compound; space group; functional; result
Hg2Ti4N3; P-3m1, no. 164; r2SCAN; "density ρ 9.16 g/cm³; crystal binding energy relative to isolated atoms 5.12 eV atom⁻¹; Fermi-level density of states 0.526 per eV per atom"
ZnAl2GeSb4; P-42m, no. 111; r²SCAN+rVV10; "density ρ 4.92 g/cm³; formation energy ΔEcp relative to the most competing phases 29 meV/atom; crystal binding energy relative to isolated atoms 3.16 eV atom⁻¹; Fermi-level density of states 0.04 per eV per atom"